Simulation summary

When a surface Si atom (bonded to 3 Si, and to Al of the adsorbate; 0.2 Å below the adsorbate-free surface's top heavy atom) beside intact adsorbed AlEt3 on clean Si(100)-p(2×2) with buckled dimers (0.85 nm⁻² coverage) is calculated with HSE06 ΔSCF on r2SCAN+rVV10 geometries (remark: its lab check passed, but had no case like this; at best metastable, as a reacted form is lower), the Si 2p3/2 binding energy (referenced to the vacuum level of the adsorbate-free surface, calibrated to one measured line) is 103.91 eV and the XPS chemical shift of Si 2p3/2 from the substrate component is -0.38 eV.